Calculated properties

LDA run on InCu in C2/m, #12, Pb-for-In substitution (Pb_In) (next to 6 Cu and 6 In), sublattice concentration 1/15 (remark: doubtful: it includes the strain energy of another functional's geometry) finished: substitution energy = 0.89 eV
r2SCAN+rVV10 run on B₄PAs₂Sb in R3m, #160, Si-for-B substitution (Si_B) (next to 4 As), sublattice concentration 1/16 (remark: doubtful: it includes the strain energy of another functional's geometry) finished: substitution energy = 1.87 eV
PBEsol run on Al₆CoSi₂ in P31m, #157, In-for-Si substitution (In_Si), sublattice concentration 1/12 finished: density of states within about 0.4 eV of the Fermi level = 0.269 states/eV per atom
HSE12s run on Al₃Ga₅TeSe₇ in P3m1, #156, Br-for-Se substitution (Br_Se) (site 3 of 7), sublattice concentration 1/21 (remark: doubtful) finished: computed widest gap near the Fermi level = 0.595 eV, net spin moment of the cell = 1 μB
r2SCAN run on AgCuB₂Se₄ in I4̄, #82 finished: shear modulus (Hill average) = 34.42 GPa, Young's modulus (Hill average) = 91.37 GPa, Poisson's ratio (Hill average) = 0.327, longitudinal speed of sound in a polycrystal = 4.788 km/s, transverse speed of sound in a polycrystal = 2.426 km/s, elastic Debye temperature = 308.6 K
HSE06 run on LaScGe2O7 in C2, neutral O vacancy (site 2 of 4), 33-atom cell, from the pure elements finished: formation energy = 3.83 eV
HSE06 run on HgP2 in P43212, (001) surface, 19.6 Å film finished: electron affinity = 3.17 eV
r2SCAN+SOC run on palladium diselenide (PdSe₂) in Pa3̄, #205, Ti-for-Pd substitution (Ti_Pd), sublattice concentration 1/8 (remark: doubtful: it includes the strain energy of another functional's geometry) finished: substitution energy = -1.77 eV
r2SCAN+rVV10 run on Zr₃Ba₂O₈ (110) in C2/m, #12, thickness t = 17.2 Å finished: ionization potential = 5.24 eV
LDA run on AuSr₂N (110) in P2₁/m, #11, thickness t = 8.9 Å finished: electron affinity = 1.56 eV
r2SCAN run on In₂Ti₅Sb (100) in I4/mmm, #139, thickness t = 6.2 Å finished: mean distance to the nearest neighbour = 2.858 Å, distance between the film's outermost nuclei = 4.549 Å, shortest distance between two atoms = 2.783 Å
HISS run on ZrNi2In5 in C2/m, Fe substituting for Ni, 1 in 8 finished: density of states within about 0.4 eV of the Fermi level = 0.240 states/eV per atom, spin polarisation near the Fermi level = -2.58 %, net spin moment of the cell = 2.995 μB, largest spin moment on one atom = 2.887 μB
HSE06 run on AgPd₅ (010) in Cmmm, #65, thickness t = 5.9 Å (remark: doubtful) finished: density of states within about 0.2 eV of the Fermi level = 0.718 states/eV per atom
PBEsol run on La₃GeS₂ (112̄0) in P3̄m1, #164, thickness t = 6.4 Å finished: work function = 3.00 eV
HSE06 run on Ag₅Pt₇ (001) in C2/m, #12, thickness t = 13.7 Å finished: density of states within about 0.2 eV of the Fermi level = 0.419 states/eV per atom
LDA run on Co₂FeS₄ in I4₁/amd, #141, neutral antisite Fe on the Co sublattice (Fe_Co), 28-atom supercell, referenced to the pure elements (remark: doubtful: it includes the strain energy of another functional's geometry) finished: formation energy = 0.13 eV
HSE06 run on CaGa4O7 in C2/c, Pd substituting for Ga (site 1 of 2), 6.25% Pd finished: lattice constant a = 13.29 Å, lattice constant b = 9.169 Å, lattice constant c = 5.587 Å, mean distance from the doped site to its 4 nearest neighbours = 2.018 Å, change in volume per atom = -0.240 %
mBJ run on α-PbO2-type SnO2 in Pbcn, Lu substituting for Sn, 25% Lu finished: net spin moment of the cell = 1 μB, largest spin moment on one atom = 0.444 μB
r2SCAN run on Bi₅HfLa₃ in P6₃/mcm, #193, Pb-for-Bi substitution (Pb_Bi) (7-fold site), doped with 10% lead finished: density of states within about 0.4 eV of the Fermi level = 0.358 states/eV per atom
r2SCAN run on Hf₃Si₂ in P4/mbm, #127, Pd-for-Si substitution (Pd_Si), doped with 6.25% palladium finished: density of states within about 0.4 eV of the Fermi level = 0.638 states/eV per atom
LDA run on ZnLiNaO₂ (100) in C2/m, #12, thickness t = 21.1 Å finished: ionization potential = 4.32 eV
MS-PBEl run on Y₈SiBi₃Te₄ in R3̄m, #166 finished: density of states within about 0.4 eV of the Fermi level = 0.349 states/eV per atom
HSE06 run on InNiCoZr in F4̄3m, #216 finished: net magnetic moment = 0.50 μB per atom
r2SCAN run on potassium tetraiodoaurate (KAuI₄) in P2₁/c, #14, (001) surface, thickness t = 13.5 Å finished: ionization potential = 5.74 eV